Q: What does r2SCAN+D4 give for MgCu2In2S5 (magnesium copper indium sulfide) (Cm) (under biaxial strain of +1.5% in the (010) plane)?
A: The computed band gap is 0.35 eV.

Q: What does LDA (VWN) give for cubic perovskite FeLaO3?
A: The density of states within about 0.2 eV of the Fermi level is 0.516 states/eV per atom, the spin polarisation near the Fermi level is -58.53 % and the largest spin moment on one atom is 2.491 μB.
Measurements on FeLaO3 (Pnma) find an ordered moment of 4.6 μB (for Fe).